{"formula": "CuNiTe", "sg": "F-43m", "case": "neutral Ni self-interstitial (Ni_{i}), calculated in a cell of 24 atoms", "xc": "GGA-PBEsol", "density of states within about 0.4 eV of the Fermi level [states/eV per atom]": 0.518}
{"formula": "Sc8As3PTe3", "sg": "R-3m", "case": "neutral As antisite on the Te site (AsTe), 30-atom host supercell, chemical potentials taken from the elemental phases", "xc": "vdW-DF3-opt1", "remark": "doubtful: it includes the strain energy of another functional's geometry", "formation energy [eV]": -0.1}
{"formula": "Mg2Cd3Te5", "sg": "I-4m2", "case": "(100) surface, 9.2 Å film", "xc": "HLE17", "electron affinity [eV]": 4.4}
{"formula": "Ga3In3PSb5", "sg": "Pmm2", "case": "neutral Ga antisite on the Sb site (GaSb) (site 2 of 3), calculated in a cell of 24 atoms", "xc": "TASK", "density of states within about 0.4 eV of the Fermi level [states/eV per atom]": 0.232}
{"formula": "half-Heusler RhTiSb", "sg": "F-43m", "case": "substitutional Sc impurity at the Ti site (ScTi), 1 out of 8", "xc": "GGA-PBEsol", "remark": "doubtful", "net spin moment of the cell [μB]": 0.323, "largest spin moment on one atom [μB]": 0.037}
{"formula": "rock-salt GaTe", "sg": "Fm-3m", "case": "(001)-oriented surface, film thickness 11.6 Å", "xc": "HSE", "work function [eV]": 4.6}
{"formula": "Al2In3AsSb4", "sg": "C2", "xc": "GGA-PBEsol", "remark": "doubtful: the gap is so narrow that the bands may be inverted", "electron effective mass [electron masses]": 0.03}
{"formula": "BiMg2SbN4", "sg": "Pmn2_1", "xc": "GGA-PBEsol", "volume [Å³ per atom]": 15}
{"formula": "Al2Sr3As4", "sg": "C2/c", "case": "substitutional Ni impurity at the Al site (NiAl), 1 out of 8", "xc": "r²SCAN", "substitution energy [eV]": 2.2}
{"formula": "PbSn3MgSe5", "sg": "Cm", "xc": "SCAN+rVV10", "remark": "doubtful: it includes the strain energy of another functional's geometry", "energy of mixing from MgPb4Se5 and MgSn4Se5 in the C2/m structure [meV/atom]": -0.247}
{"formula": "PtSn2TaSe8", "sg": "P3m1", "case": "substitutional P impurity at the Se site (PSe) (site 5 of 8), 1 out of 32", "xc": "r²SCAN", "density of states within about 0.4 eV of the Fermi level [states/eV per atom]": 0.247}
{"formula": "FeCoAl2", "case": "(110) film, about 8 Å thick, with Ir for the outermost Co", "xc": "r²SCAN", "density of states within about 0.2 eV of the Fermi level [states/eV per atom]": 0.660, "spin polarisation near the Fermi level [%]": -51.38, "largest spin moment on one atom [μB]": 2.385}
{"formula": "Ru2Ta", "sg": "I4_1/amd", "xc": "PET-OMat-S (machine-learned potential)", "bulk modulus [GPa]": 251}
{"formula": "Sn4Au4Cu3In", "sg": "C2/m", "case": "(100)-oriented surface, film thickness 19.9 Å", "xc": "GGA-PBEsol", "density of states within about 0.2 eV of the Fermi level [states/eV per atom]": 0.332}
{"formula": "Bi2OS2", "sg": "Cmc2_1", "case": "neutral Bi vacancy (VBi) (4-fold site), 30-atom host supercell, chemical potentials taken from the elemental phases", "xc": "mBEEF", "remark": "doubtful: it includes the strain energy of another functional's geometry", "formation energy [eV]": 3.1}
{"formula": "KHBr2", "sg": "I4/mcm", "xc": "TASK", "electron effective mass [electron masses]": 1.32}